{"compound": "Lu2MgGe2", "space_group": "P4/mbm", "system": "r2SCAN structure", "method": "HSE06 + Boltzmann transport with a constant mean free path", "remark": "not checked against measurements", "transverse orbital magnetoresistance Δρ/ρ (averaged over three axes, with field times mean free path at 100 T nm) [%]": 2.1, "transverse orbital magnetoresistance Δρ/ρ (averaged over three axes, with field times mean free path at 1000 T nm) [%]": 62, "longitudinal orbital magnetoresistance Δρ/ρ (averaged over three axes, with field times mean free path at 100 T nm) [%]": 0.98, "longitudinal orbital magnetoresistance Δρ/ρ (averaged over three axes, with field times mean free path at 1000 T nm) [%]": 18}
{"compound": "SrRu2P2", "space_group": "I4/mmm, #139", "system": "r²SCAN geometry", "method": "r²SCAN with spin–orbit coupling + Boltzmann transport with a constant mean free path", "remark": "not checked against measurements", "transverse orbital magnetoresistance Δρ/ρ (averaged over three axes, with field times mean free path at 100 T nm) [%]": 0.34, "transverse orbital magnetoresistance Δρ/ρ (averaged over three axes, with field times mean free path at 1000 T nm) [%]": 17, "longitudinal orbital magnetoresistance Δρ/ρ (averaged over three axes, with field times mean free path at 100 T nm) [%]": 0.048, "longitudinal orbital magnetoresistance Δρ/ρ (averaged over three axes, with field times mean free path at 1000 T nm) [%]": 1.7}
{"compound": "PtCu3", "space_group": "Pm-3m, #221", "system": "r²SCAN geometry", "method": "r²SCAN with spin–orbit coupling + Boltzmann transport with a constant mean free path", "remark": "not checked against measurements", "transverse orbital magnetoresistance Δρ/ρ (averaged over three axes, with field times mean free path at 100 T nm) [%]": 0.71, "transverse orbital magnetoresistance Δρ/ρ (averaged over three axes, with field times mean free path at 1000 T nm) [%]": 18, "longitudinal orbital magnetoresistance Δρ/ρ (averaged over three axes, with field times mean free path at 100 T nm) [%]": 0.10, "longitudinal orbital magnetoresistance Δρ/ρ (averaged over three axes, with field times mean free path at 1000 T nm) [%]": 2.8}
{"compound": "L12 Al3Zr", "space_group": "Pm-3m", "system": "r2SCAN structure", "method": "HSE06 + Boltzmann transport with a constant mean free path", "remark": "not checked against measurements", "transverse orbital magnetoresistance Δρ/ρ (averaged over three axes, with field times mean free path at 100 T nm) [%]": 1.1, "transverse orbital magnetoresistance Δρ/ρ (averaged over three axes, with field times mean free path at 1000 T nm) [%]": 32, "longitudinal orbital magnetoresistance Δρ/ρ (averaged over three axes, with field times mean free path at 100 T nm) [%]": 0.58, "longitudinal orbital magnetoresistance Δρ/ρ (averaged over three axes, with field times mean free path at 1000 T nm) [%]": 11}
{"compound": "CaTl3", "space_group": "Pm-3m, #221", "system": "r²SCAN geometry", "method": "r²SCAN + Boltzmann transport with a constant mean free path", "remark": "not checked against measurements", "transverse orbital magnetoresistance Δρ/ρ (averaged over three axes, with field times mean free path at 100 T nm) [%]": 2.2, "transverse orbital magnetoresistance Δρ/ρ (averaged over three axes, with field times mean free path at 1000 T nm) [%]": 50, "longitudinal orbital magnetoresistance Δρ/ρ (averaged over three axes, with field times mean free path at 100 T nm) [%]": 1.1, "longitudinal orbital magnetoresistance Δρ/ρ (averaged over three axes, with field times mean free path at 1000 T nm) [%]": 18}
{"compound": "LuPdIn", "space_group": "P-62m, #189", "system": "r²SCAN geometry", "method": "PBEsol + Boltzmann transport with a constant mean free path", "remark": "not checked against measurements", "transverse orbital magnetoresistance Δρ/ρ (averaged over three axes, with field times mean free path at 100 T nm) [%]": 2.5, "transverse orbital magnetoresistance Δρ/ρ (averaged over three axes, with field times mean free path at 1000 T nm) [%]": 51, "longitudinal orbital magnetoresistance Δρ/ρ (averaged over three axes, with field times mean free path at 100 T nm) [%]": 1.0, "longitudinal orbital magnetoresistance Δρ/ρ (averaged over three axes, with field times mean free path at 1000 T nm) [%]": 16}
{"compound": "eta-TiNi3", "space_group": "P6_3/mmc, #194", "system": "r²SCAN geometry", "method": "r²SCAN + Boltzmann transport with a constant mean free path", "remark": "not checked against measurements", "transverse orbital magnetoresistance Δρ/ρ (averaged over three axes, with field times mean free path at 100 T nm) [%]": 0.82, "transverse orbital magnetoresistance Δρ/ρ (averaged over three axes, with field times mean free path at 1000 T nm) [%]": 44, "longitudinal orbital magnetoresistance Δρ/ρ (averaged over three axes, with field times mean free path at 100 T nm) [%]": 0.12, "longitudinal orbital magnetoresistance Δρ/ρ (averaged over three axes, with field times mean free path at 1000 T nm) [%]": 3.0}
{"compound": "LiRhIn2", "space_group": "Fm-3m, #225", "system": "r²SCAN geometry", "method": "r²SCAN with spin–orbit coupling + Boltzmann transport with a constant mean free path", "remark": "not checked against measurements", "transverse orbital magnetoresistance Δρ/ρ (averaged over three axes, with field times mean free path at 100 T nm) [%]": 0.40, "transverse orbital magnetoresistance Δρ/ρ (averaged over three axes, with field times mean free path at 1000 T nm) [%]": 15, "longitudinal orbital magnetoresistance Δρ/ρ (averaged over three axes, with field times mean free path at 100 T nm) [%]": 0.21, "longitudinal orbital magnetoresistance Δρ/ρ (averaged over three axes, with field times mean free path at 1000 T nm) [%]": 9.8}
{"compound": "Mg", "space_group": "I4/mmm, #139", "system": "r²SCAN geometry", "method": "LAK + Boltzmann transport with a constant mean free path", "remark": "not checked against measurements; in the main functional it relaxed into a higher symmetry; the lattice has imaginary phonons at 295 K in one or more functionals", "transverse orbital magnetoresistance Δρ/ρ (averaged over three axes, with field times mean free path at 100 T nm) [%]": 0.91, "transverse orbital magnetoresistance Δρ/ρ (averaged over three axes, with field times mean free path at 1000 T nm) [%]": 28, "longitudinal orbital magnetoresistance Δρ/ρ (averaged over three axes, with field times mean free path at 100 T nm) [%]": 0.53, "longitudinal orbital magnetoresistance Δρ/ρ (averaged over three axes, with field times mean free path at 1000 T nm) [%]": 17}
{"compound": "YRu2Ge2", "space_group": "I4/mmm, #139", "system": "r²SCAN geometry", "method": "LAK + Boltzmann transport with a constant mean free path", "remark": "not checked against measurements", "transverse orbital magnetoresistance Δρ/ρ (averaged over three axes, with field times mean free path at 100 T nm) [%]": 0.40, "transverse orbital magnetoresistance Δρ/ρ (averaged over three axes, with field times mean free path at 1000 T nm) [%]": 16, "longitudinal orbital magnetoresistance Δρ/ρ (averaged over three axes, with field times mean free path at 100 T nm) [%]": 0.14, "longitudinal orbital magnetoresistance Δρ/ρ (averaged over three axes, with field times mean free path at 1000 T nm) [%]": 5.6}
{"compound": "CaPdSn2", "space_group": "Cmcm, #63", "system": "crystal structure from r2SCAN, cell edges a, c, b in order of increasing length", "method": "PBEsol + Boltzmann transport with a constant mean free path", "remark": "not checked against measurements", "transverse orbital magnetoresistance Δρ/ρ (averaged over three axes, with field times mean free path at 100 T nm) [%]": 2.0, "transverse orbital magnetoresistance Δρ/ρ (averaged over three axes, with field times mean free path at 1000 T nm) [%]": 39, "longitudinal orbital magnetoresistance Δρ/ρ (averaged over three axes, with field times mean free path at 100 T nm) [%]": 0.83, "longitudinal orbital magnetoresistance Δρ/ρ (averaged over three axes, with field times mean free path at 1000 T nm) [%]": 17}
{"compound": "ZrOs", "space_group": "Pm-3m, #221", "system": "r²SCAN geometry", "method": "r²SCAN + Boltzmann transport with a constant mean free path", "remark": "not checked against measurements", "transverse orbital magnetoresistance Δρ/ρ (averaged over three axes, with field times mean free path at 100 T nm) [%]": 1.1, "transverse orbital magnetoresistance Δρ/ρ (averaged over three axes, with field times mean free path at 1000 T nm) [%]": 47, "longitudinal orbital magnetoresistance Δρ/ρ (averaged over three axes, with field times mean free path at 100 T nm) [%]": 0.15, "longitudinal orbital magnetoresistance Δρ/ρ (averaged over three axes, with field times mean free path at 1000 T nm) [%]": 2.2}
{"compound": "Mo2C", "space_group": "Pbcn, #60", "system": "crystal structure from r2SCAN, cell edges a, c, b in order of increasing length", "method": "LAK + Boltzmann transport with a constant mean free path", "remark": "not checked against measurements", "transverse orbital magnetoresistance Δρ/ρ (averaged over three axes, with field times mean free path at 100 T nm) [%]": 3.1, "transverse orbital magnetoresistance Δρ/ρ (averaged over three axes, with field times mean free path at 1000 T nm) [%]": 62, "longitudinal orbital magnetoresistance Δρ/ρ (averaged over three axes, with field times mean free path at 100 T nm) [%]": 1.6, "longitudinal orbital magnetoresistance Δρ/ρ (averaged over three axes, with field times mean free path at 1000 T nm) [%]": 26}
{"compound": "LaRuSi3", "space_group": "I4mm, #107", "system": "r²SCAN geometry", "method": "r²SCAN + Boltzmann transport with a constant mean free path", "remark": "not checked against measurements", "transverse orbital magnetoresistance Δρ/ρ (averaged over three axes, with field times mean free path at 100 T nm) [%]": 0.53, "transverse orbital magnetoresistance Δρ/ρ (averaged over three axes, with field times mean free path at 1000 T nm) [%]": 23, "longitudinal orbital magnetoresistance Δρ/ρ (averaged over three axes, with field times mean free path at 100 T nm) [%]": 0.13, "longitudinal orbital magnetoresistance Δρ/ρ (averaged over three axes, with field times mean free path at 1000 T nm) [%]": 4.9}
{"compound": "Y3AlC3", "space_group": "Pmma, #51", "system": "r2SCAN cell and atomic positions, with c > a > b", "method": "r²SCAN + Boltzmann transport with a constant mean free path", "remark": "not checked against measurements; without dispersion, so weakly bound layers or chains may lie too far apart", "transverse orbital magnetoresistance Δρ/ρ (averaged over three axes, with field times mean free path at 100 T nm) [%]": 0.84, "transverse orbital magnetoresistance Δρ/ρ (averaged over three axes, with field times mean free path at 1000 T nm) [%]": 36, "longitudinal orbital magnetoresistance Δρ/ρ (averaged over three axes, with field times mean free path at 100 T nm) [%]": 0.28, "longitudinal orbital magnetoresistance Δρ/ρ (averaged over three axes, with field times mean free path at 1000 T nm) [%]": 6.4}
{"compound": "ScCoB4", "space_group": "Pbam, #55", "system": "at the r2SCAN equilibrium geometry, lattice constants ordered c < a < b", "method": "PBEsol + Boltzmann transport with a constant mean free path", "remark": "not checked against measurements", "transverse orbital magnetoresistance Δρ/ρ (averaged over three axes, with field times mean free path at 100 T nm) [%]": 1.5, "transverse orbital magnetoresistance Δρ/ρ (averaged over three axes, with field times mean free path at 1000 T nm) [%]": 43, "longitudinal orbital magnetoresistance Δρ/ρ (averaged over three axes, with field times mean free path at 100 T nm) [%]": 0.62, "longitudinal orbital magnetoresistance Δρ/ρ (averaged over three axes, with field times mean free path at 1000 T nm) [%]": 15}
{"compound": "BaPd2Sb2", "space_group": "P4/nmm, #129", "system": "r²SCAN geometry", "method": "r²SCAN + Boltzmann transport with a constant mean free path", "remark": "not checked against measurements", "transverse orbital magnetoresistance Δρ/ρ (averaged over three axes, with field times mean free path at 100 T nm) [%]": 4.0, "transverse orbital magnetoresistance Δρ/ρ (averaged over three axes, with field times mean free path at 1000 T nm) [%]": 71, "longitudinal orbital magnetoresistance Δρ/ρ (averaged over three axes, with field times mean free path at 100 T nm) [%]": 1.9, "longitudinal orbital magnetoresistance Δρ/ρ (averaged over three axes, with field times mean free path at 1000 T nm) [%]": 20}
{"compound": "La7Ir3", "space_group": "P6_3mc, #186", "system": "r²SCAN geometry", "method": "r²SCAN + Boltzmann transport with a constant mean free path", "remark": "not checked against measurements", "transverse orbital magnetoresistance Δρ/ρ (averaged over three axes, with field times mean free path at 100 T nm) [%]": 7.0, "transverse orbital magnetoresistance Δρ/ρ (averaged over three axes, with field times mean free path at 1000 T nm) [%]": 150, "longitudinal orbital magnetoresistance Δρ/ρ (averaged over three axes, with field times mean free path at 100 T nm) [%]": 2.6, "longitudinal orbital magnetoresistance Δρ/ρ (averaged over three axes, with field times mean free path at 1000 T nm) [%]": 34}
{"compound": "HfNiGe", "space_group": "Pnma", "system": "r2SCAN structure, axes b < a < c", "method": "PBEsol + Boltzmann transport with a constant mean free path", "remark": "not checked against measurements", "transverse orbital magnetoresistance Δρ/ρ (averaged over three axes, with field times mean free path at 100 T nm) [%]": 4.1, "transverse orbital magnetoresistance Δρ/ρ (averaged over three axes, with field times mean free path at 1000 T nm) [%]": 110, "longitudinal orbital magnetoresistance Δρ/ρ (averaged over three axes, with field times mean free path at 100 T nm) [%]": 0.98, "longitudinal orbital magnetoresistance Δρ/ρ (averaged over three axes, with field times mean free path at 1000 T nm) [%]": 13}
{"compound": "La2MgNi2", "space_group": "P4/mbm, #127", "system": "r²SCAN geometry", "method": "PBEsol + Boltzmann transport with a constant mean free path", "remark": "not checked against measurements", "transverse orbital magnetoresistance Δρ/ρ (averaged over three axes, with field times mean free path at 100 T nm) [%]": 2.2, "transverse orbital magnetoresistance Δρ/ρ (averaged over three axes, with field times mean free path at 1000 T nm) [%]": 46, "longitudinal orbital magnetoresistance Δρ/ρ (averaged over three axes, with field times mean free path at 100 T nm) [%]": 1.4, "longitudinal orbital magnetoresistance Δρ/ρ (averaged over three axes, with field times mean free path at 1000 T nm) [%]": 27}
{"compound": "Hf5Ir3", "space_group": "P6_3/mcm, #193", "system": "r²SCAN geometry", "method": "r²SCAN with spin–orbit coupling + Boltzmann transport with a constant mean free path", "remark": "not checked against measurements", "transverse orbital magnetoresistance Δρ/ρ (averaged over three axes, with field times mean free path at 100 T nm) [%]": 4.4, "transverse orbital magnetoresistance Δρ/ρ (averaged over three axes, with field times mean free path at 1000 T nm) [%]": 88, "longitudinal orbital magnetoresistance Δρ/ρ (averaged over three axes, with field times mean free path at 100 T nm) [%]": 2.0, "longitudinal orbital magnetoresistance Δρ/ρ (averaged over three axes, with field times mean free path at 1000 T nm) [%]": 28}
{"compound": "Zr5Sn3N", "space_group": "P6_3/mcm, #193", "system": "r²SCAN geometry", "method": "HSE06 + Boltzmann transport with a constant mean free path", "remark": "not checked against measurements", "transverse orbital magnetoresistance Δρ/ρ (averaged over three axes, with field times mean free path at 100 T nm) [%]": 4.2, "transverse orbital magnetoresistance Δρ/ρ (averaged over three axes, with field times mean free path at 1000 T nm) [%]": 110, "longitudinal orbital magnetoresistance Δρ/ρ (averaged over three axes, with field times mean free path at 100 T nm) [%]": 1.7, "longitudinal orbital magnetoresistance Δρ/ρ (averaged over three axes, with field times mean free path at 1000 T nm) [%]": 23}
{"compound": "Re2C", "space_group": "P6_3/mmc, #194", "system": "r²SCAN geometry", "method": "HSE06 + Boltzmann transport with a constant mean free path", "remark": "not checked against measurements", "transverse orbital magnetoresistance Δρ/ρ (averaged over three axes, with field times mean free path at 100 T nm) [%]": 0.12, "transverse orbital magnetoresistance Δρ/ρ (averaged over three axes, with field times mean free path at 1000 T nm) [%]": 7.7, "longitudinal orbital magnetoresistance Δρ/ρ (averaged over three axes, with field times mean free path at 100 T nm) [%]": 0.037, "longitudinal orbital magnetoresistance Δρ/ρ (averaged over three axes, with field times mean free path at 1000 T nm) [%]": 2.5}
{"compound": "Hf2Pd2In", "space_group": "P4/mbm, #127", "system": "r²SCAN geometry", "method": "PBEsol + Boltzmann transport with a constant mean free path", "remark": "not checked against measurements", "transverse orbital magnetoresistance Δρ/ρ (averaged over three axes, with field times mean free path at 100 T nm) [%]": 1.5, "transverse orbital magnetoresistance Δρ/ρ (averaged over three axes, with field times mean free path at 1000 T nm) [%]": 45, "longitudinal orbital magnetoresistance Δρ/ρ (averaged over three axes, with field times mean free path at 100 T nm) [%]": 1.4, "longitudinal orbital magnetoresistance Δρ/ρ (averaged over three axes, with field times mean free path at 1000 T nm) [%]": 31}